First-principles data

We ran harmonic transition-state theory on RPBE//rev-vdW-DF2 on the dissociation of CH3CH2CH2* into CH3CH2CH* and H* on the Si-terminated TiSi(210) surface (lattice parameters b < c < a) (remark: the barrier may be too low, as DFT didn't follow the whole path) and found that its log10(k_f/s⁻¹) at 200 °C is 6.5, its log10(k_f/s⁻¹) at 300 °C is 7.6, its log10(k_f/s⁻¹) at 400 °C is 8.4 and its log10 k_b (s⁻¹ per site, unit coverages) at 300 °C is 6.0. When Me-amd* + SiI* formation from SiIN(C(CH3)(NCH3))(CH3)* on (111)-oriented, Ni/Si-terminated NiSi (Me-amd: N,N'-dimethylacetamidinate) is calculated with harmonic transition-state theory on r2SCAN+rVV10//rev-vdW-DF2 (remark: the same calculation in rev-vdW-DF2 missed its lab check on barriers; the surface itself rearranges; a lower path, on which other bonds change too, may exist), the log10(k_f/s⁻¹) at 200 °C is 7.4, the log10(k_f/s⁻¹) at 300 °C is 8.2, the log10(k_f/s⁻¹) at 400 °C is 8.8 and the log10 k_b (s⁻¹ per site, unit coverages) at 300 °C is -0.3. We ran harmonic transition-state theory on r2SCAN+rVV10//rev-vdW-DF2 on the reaction MoH2Cp2* → MoH2(cyclo[CCHCHCHCH])(Cp)* + H* on Mo(321) (remark: the same calculation in rev-vdW-DF2 missed its lab check on barriers; it probably has a faster way to split) and found that its log10(k_f/s⁻¹) at 200 °C is 9.0, its log10(k_f/s⁻¹) at 300 °C is 9.5, its log10(k_f/s⁻¹) at 400 °C is 9.8, its log10 k_b (s⁻¹ per site, unit coverages) at 300 °C is -5.6 and its reactive sticking coefficient at 300 °C (log10) is 0.0. When SiH2F* dissociation to SiHF* and H* on Mo/Si-terminated t-MoSi2(110) is calculated with harmonic transition-state theory on rev-vdW-DF2 (remark: this method missed its lab check on barriers), the log10(k_f/s⁻¹) at 200 °C is 9.9, the log10(k_f/s⁻¹) at 300 °C is 10.5, the log10(k_f/s⁻¹) at 400 °C is 10.9 and the log10 k_b (s⁻¹ per site, unit coverages) at 300 °C is 9.0. When the reaction Ru(C6H6)(chd)* → Ru(cyclo[CCHCHCHCHCH])(chd)* + H* on Ru(0001) precovered with 5.0 O per nm² (1.59 nm² cell, chd: 1,3-cyclohexadiene) is calculated with harmonic transition-state theory on rev-vdW-DF2 (remark: this method missed its lab check on clean surfaces' barriers; may be too fast, as any rise to the separated fragments isn't counted), the log10(k_f/s⁻¹) at 200 °C is 8.4, the log10(k_f/s⁻¹) at 300 °C is 9.2 and the log10(k_f/s⁻¹) at 400 °C is 9.8. When CH3CH2CH2C_ads → CH3CH2CHC_ads + H_ads on aluminum-terminated Al3Ti(110) is calculated with harmonic transition-state theory on rev-vdW-DF2 (remark: this method missed its lab check on barriers), the log10(k_f/s⁻¹) at 200 °C is 8.0, the log10(k_f/s⁻¹) at 300 °C is 8.9, the log10(k_f/s⁻¹) at 400 °C is 9.5 and the log10 k_b (s⁻¹ per site, unit coverages) at 300 °C is 10.3. When the reaction AlH3* + NiCl2* → AlH3Cl* + NiCl* on Al/Ni-terminated NiAl(110) is calculated with harmonic transition-state theory on rev-vdW-DF2 (remark: this method missed its lab check on barriers; the saddle has no imaginary mode on a rigid slab; close to its periodic image, so may depend on the cell's size; the saddle is only one stage's, and another may be higher; DFT didn't follow the whole path), the log10 of the forward rate coefficient in s⁻¹ per surface site at 200 °C, for unit coverages of the reactants is 12.0, the log10 of the forward rate coefficient in s⁻¹ per surface site at 300 °C, for unit coverages of the reactants is 12.2, the log10 of the forward rate coefficient in s⁻¹ per surface site at 400 °C, for unit coverages of the reactants is 12.4 and the log10 k_b (s⁻¹ per site, unit coverages) at 300 °C is 8.5. When the loss of one Cl atom from adsorbed Al(C2H5)2Cl to the Al/Sc-terminated Al3Sc(111) surface, leaving Al(C2H5)2* and Cl* is calculated with harmonic transition-state theory on r2SCAN+rVV10//rev-vdW-DF2 (remark: the same calculation in rev-vdW-DF2 missed its lab check on barriers; no saddle was found on the path), the log10(k_f/s⁻¹) at 200 °C is 12.0, the log10(k_f/s⁻¹) at 300 °C is 12.2, the log10(k_f/s⁻¹) at 400 °C is 12.4, the log10 k_b (s⁻¹ per site, unit coverages) at 300 °C is 11.3 and the reactive sticking coefficient at 300 °C (log10) is 0.0. When the loss of one H atom from adsorbed CHNH to the N/Ti-terminated TiN(100) surface, leaving HCN* and H* is calculated with harmonic transition-state theory on RPBE//rev-vdW-DF2, the log10(k_f/s⁻¹) at 200 °C is -1.4, the log10(k_f/s⁻¹) at 300 °C is 1.2, the log10(k_f/s⁻¹) at 400 °C is 3.1 and the log10 k_b (s⁻¹ per site, unit coverages) at 300 °C is 8.0. We ran harmonic transition-state theory on rev-vdW-DF2 on the reaction SiCl3* → SiCl2* + Cl* on Ir(111) (remark: this method missed its lab check on barriers) and found that its log10(k_f/s⁻¹) at 200 °C is 8.7, its log10(k_f/s⁻¹) at 300 °C is 9.3, its log10(k_f/s⁻¹) at 400 °C is 9.8 and its log10 k_b (s⁻¹ per site, unit coverages) at 300 °C is 5.3. We ran harmonic transition-state theory on RPBE//rev-vdW-DF2 on SiF2N(CH3)2_ad → SiFN(CH3)2_ad + F_ad on IrSi (011) (Si-terminated, axes b < a < c) and found that its log10(k_f/s⁻¹) at 200 °C is 4.9, its log10(k_f/s⁻¹) at 300 °C is 6.2, its log10(k_f/s⁻¹) at 400 °C is 7.2 and its log10 k_b (s⁻¹ per site, unit coverages) at 300 °C is 3.7. When the reaction MoO2Cl2* + SiH3* → MoO2Cl* + SiH3Cl* on Si-terminated Mo5Si3(110) is calculated with harmonic transition-state theory on optB88-vdW//rev-vdW-DF2 (remark: the same calculation in rev-vdW-DF2 missed its lab check on barriers), the log10 of the forward rate coefficient in s⁻¹ per surface site at 200 °C, for unit coverages of the reactants is 0.4, the log10 of the forward rate coefficient in s⁻¹ per surface site at 300 °C, for unit coverages of the reactants is 2.6, the log10 of the forward rate coefficient in s⁻¹ per surface site at 400 °C, for unit coverages of the reactants is 4.2 and the log10 k_b (s⁻¹ per site, unit coverages) at 300 °C is 2.8. We ran harmonic transition-state theory on optB88-vdW//rev-vdW-DF2 on the surface reaction Al(N(CH3)2)3Cl(ads) → Al(N(CH3)2)3(ads) + Cl(ads) on θ-CuAl2(001) with Al termination (remark: the same calculation in rev-vdW-DF2 missed its lab check on barriers) and found that its log10(k_f/s⁻¹) at 200 °C is 4.2, its log10(k_f/s⁻¹) at 300 °C is 5.8, its log10(k_f/s⁻¹) at 400 °C is 7.0 and its log10 k_b (s⁻¹ per site, unit coverages) at 300 °C is 6.2. We ran harmonic transition-state theory on r2SCAN+rVV10//rev-vdW-DF2 on Al(C2H5)F2* → AlF2* + C2H5* on Al-terminated Al3Ta(110) (remark: the same calculation in rev-vdW-DF2 missed its lab check on barriers) and found that its log10(k_f/s⁻¹) at 200 °C is 2.5, its log10(k_f/s⁻¹) at 300 °C is 4.3, its log10(k_f/s⁻¹) at 400 °C is 5.6, its log10 k_b (s⁻¹ per site, unit coverages) at 300 °C is 11.5 and its reactive sticking coefficient at 300 °C (log10) is 0.0. We ran harmonic transition-state theory on RPBE//rev-vdW-DF2 on the formation of Hhfac* and HCOO* from hfac* and HCOOH* on Cu(111) (Hhfac: hexafluoroacetylacetone (enol), hfac: hexafluoroacetylacetonate) and found that its log10 of the forward rate coefficient in s⁻¹ per surface site at 200 °C, for unit coverages of the reactants is 1.8, its log10 of the forward rate coefficient in s⁻¹ per surface site at 300 °C, for unit coverages of the reactants is 3.4, its log10 of the forward rate coefficient in s⁻¹ per surface site at 400 °C, for unit coverages of the reactants is 4.5 and its log10 k_b (s⁻¹ per site, unit coverages) at 300 °C is -0.4. We ran harmonic transition-state theory on r2SCAN+rVV10//rev-vdW-DF2 on decomposition of adsorbed CC(CF3)O to adsorbed CF3CO and adsorbed atomic carbon on the Rh(211) surface (remark: the same calculation in rev-vdW-DF2 missed its lab check on barriers; the slab's lower magnetic state isn't used) and found that its log10(k_f/s⁻¹) at 200 °C is 0.6, its log10(k_f/s⁻¹) at 300 °C is 2.8, its log10(k_f/s⁻¹) at 400 °C is 4.4 and its log10 k_b (s⁻¹ per site, unit coverages) at 300 °C is 0.6. When the reaction Co(CH3CH(CH2)NC(CH3)NCH(CH3)CH3)(iPr-amd)* → Co(iPr-amd)* + CH3CH(CH2)NC(CH3)NCH(CH3)CH3* on Co/Si-terminated CoSi(100) (iPr-amd: N,N'-diisopropylacetamidinate) is calculated with harmonic transition-state theory on rev-vdW-DF2 (remark: this method missed its lab check on barriers; the barrier may be far too high, as the path may not begin at the reactant's lowest pose; an earlier saddle may be higher; no saddle was found on the path), the log10(k_f/s⁻¹) at 200 °C is 5.2, the log10(k_f/s⁻¹) at 300 °C is 6.8, the log10(k_f/s⁻¹) at 400 °C is 8.0 and the log10 k_b (s⁻¹ per site, unit coverages) at 300 °C is -0.2. We ran harmonic transition-state theory on rev-vdW-DF2 on the dissociation of SiHCl3* into SiHCl2* and Cl* on the Si-terminated HfSi(210) surface (lattice parameters b < c < a) (remark: this method missed its lab check on barriers; the barrier may be too low, as DFT didn't follow the whole path; it probably has a faster way to split) and found that its log10(k_f/s⁻¹) at 200 °C is 11.4, its log10(k_f/s⁻¹) at 300 °C is 11.6, its log10(k_f/s⁻¹) at 400 °C is 11.7, its log10 k_b (s⁻¹ per site, unit coverages) at 300 °C is 3.3 and its reactive sticking coefficient at 300 °C (log10) is 0.0. When the dissociation step *Al(C2H5)Cl → *AlCl + *C2H5 on the (110) facet of RhAl terminated by both Al and Rh is calculated with harmonic transition-state theory on r2SCAN+rVV10//rev-vdW-DF2 (remark: the same calculation in rev-vdW-DF2 missed its lab check on barriers), the log10(k_f/s⁻¹) at 200 °C is 8.0, the log10(k_f/s⁻¹) at 300 °C is 8.7, the log10(k_f/s⁻¹) at 400 °C is 9.2 and the log10 k_b (s⁻¹ per site, unit coverages) at 300 °C is 9.1. When CHCHC* → CHC* + CH* on Al-terminated RuAl(100) is calculated with harmonic transition-state theory on r2SCAN+rVV10//rev-vdW-DF2 (remark: the same calculation in rev-vdW-DF2 missed its lab check on barriers), the log10(k_f/s⁻¹) at 200 °C is -3.2, the log10(k_f/s⁻¹) at 300 °C is -0.2, the log10(k_f/s⁻¹) at 400 °C is 1.9 and the log10 k_b (s⁻¹ per site, unit coverages) at 300 °C is 7.0. We ran harmonic transition-state theory on optB88-vdW//rev-vdW-DF2 on the reaction CCO* → CO* + C* on W(110) (remark: the same calculation in rev-vdW-DF2 missed its lab check on barriers) and found that its log10(k_f/s⁻¹) at 200 °C is 5.6, its log10(k_f/s⁻¹) at 300 °C is 7.0, its log10(k_f/s⁻¹) at 400 °C is 8.0 and its log10 k_b (s⁻¹ per site, unit coverages) at 300 °C is 4.2. When SiClF2* → SiClF* + F* on the Si-terminated tetragonal WSi2(112) surface is calculated with harmonic transition-state theory on optB88-vdW//rev-vdW-DF2 (remark: the same calculation in rev-vdW-DF2 missed its lab check on barriers; the surface itself rearranges), the log10(k_f/s⁻¹) at 200 °C is 7.8, the log10(k_f/s⁻¹) at 300 °C is 8.6, the log10(k_f/s⁻¹) at 400 °C is 9.1 and the log10 k_b (s⁻¹ per site, unit coverages) at 300 °C is 7.8. When the decomposition of adsorbed SiN to N and Si adatoms over silicon-terminated PtSi(011) (lattice constants ordered b < a < c) is calculated with harmonic transition-state theory on rev-vdW-DF2 (remark: this method missed its lab check on barriers; the surface itself rearranges), the log10(k_f/s⁻¹) at 200 °C is -1.6, the log10(k_f/s⁻¹) at 300 °C is 0.9, the log10(k_f/s⁻¹) at 400 °C is 2.6 and the log10 k_b (s⁻¹ per site, unit coverages) at 300 °C is 10.3. When the reaction Ni(EtCp)2* → Ni(cyclo[C(CHCH3)CHCHCHCH])(EtCp)* + H* on Ni(111) is calculated with harmonic transition-state theory on rev-vdW-DF2 (remark: this method missed its lab check on barriers), the log10(k_f/s⁻¹) at 200 °C is 9.6, the log10(k_f/s⁻¹) at 300 °C is 10.2, the log10(k_f/s⁻¹) at 400 °C is 10.7, the log10 k_b (s⁻¹ per site, unit coverages) at 300 °C is -5.6 and the reactive sticking coefficient at 300 °C (log10) is 0.0. We ran harmonic transition-state theory on optB88-vdW//rev-vdW-DF2 on the reaction SiCl* → Cl* + Si* on Si-terminated TaSi2(10-12) (remark: the same calculation in rev-vdW-DF2 missed its lab check on barriers; DFT didn't follow the whole path) and found that its log10(k_f/s⁻¹) at 200 °C is 4.9, its log10(k_f/s⁻¹) at 300 °C is 6.2, its log10(k_f/s⁻¹) at 400 °C is 7.1 and its log10 k_b (s⁻¹ per site, unit coverages) at 300 °C is 5.3. When SiHCl3* decomposition to SiCl3* + H* on the Si termination of C49-TiSi2(021) in the a < c < b cell setting is calculated with harmonic transition-state theory on rev-vdW-DF2 (remark: this method missed its lab check on barriers), the log10(k_f/s⁻¹) at 200 °C is 10.4, the log10(k_f/s⁻¹) at 300 °C is 10.7, the log10(k_f/s⁻¹) at 400 °C is 10.9, the log10 k_b (s⁻¹ per site, unit coverages) at 300 °C is 3.2 and the reactive sticking coefficient at 300 °C (log10) is -2.6. When the reaction SiCl2* → SiCl* + Cl* on Si-terminated CoSi2(111) precovered with 16.1 Si per nm² (1.12 nm² cell) is calculated with harmonic transition-state theory on r2SCAN+rVV10//rev-vdW-DF2 (remark: the same calculation in rev-vdW-DF2 missed its lab check on clean surfaces' barriers), the log10(k_f/s⁻¹) at 200 °C is 6.9, the log10(k_f/s⁻¹) at 300 °C is 7.9, the log10(k_f/s⁻¹) at 400 °C is 8.6, the log10 k_b (s⁻¹ per site, unit coverages) at 300 °C is 4.6 and the reactive sticking coefficient at 300 °C (log10) is 0.0. When H elimination from adsorbed cyclo[CH(SiH3)CHCHCHCH] to adsorbed cyclo[CH(SiH2)CHCHCHCH] plus adsorbed H on the Si-terminated Mo3Si(110) surface is calculated with harmonic transition-state theory on optB88-vdW//rev-vdW-DF2 (remark: the same calculation in rev-vdW-DF2 missed its lab check on barriers), the log10(k_f/s⁻¹) at 200 °C is 11.3, the log10(k_f/s⁻¹) at 300 °C is 11.7, the log10(k_f/s⁻¹) at 400 °C is 12.0 and the reactive sticking coefficient at 300 °C (log10) is 0.0.